{"compound": "MoHCp(CO)2 adsorbed on Mo(110)", "method": "rev-vdW-DF2", "remark": "some starts fell apart, so it may be short-lived", "sum of net atomic Bader charges over the adsorbate [e]": -2.16, "work function change upon adsorption at one adsorbate per 1.75 nm² [eV]": -0.52, "wavenumber of the stiffest harmonic adsorbate mode [cm-1]": 3160}
{"compound": "atomic F adsorbed on bare NiO(100)", "system": "coverage 0.73 per nm²", "method": "r2SCAN+rVV10", "remark": "the gap nearly closes, so it's sensitive to the cell and method; no Hubbard U", "adsorbate charge state from Bader charge analysis (net charge, electron gain negative) [e]": -0.71, "shift in the local vacuum level above the surface upon adsorption [eV]": 0.75, "absolute value of the Hirshfeld magnetic moment on the adsorbate [μ_B]": 0.15}